Computed values

* scandium hafnium phosphide Sc2HfP2 in Immm: MACE-MPA-0 (machine-learned potential) V/N 20 A^3/atom
* tin tantalum niobium oxide Sn2TaNbO7 in Cm: r²SCAN ⟨ε∞⟩ 5.672, polarization-averaged long-wavelength refractive index 2.382